Computed values

* hexagonal NbMo2CN2 [P-6m2, #187]: PET-OMat-S (machine-learned potential) formation energy -0.64 eV/atom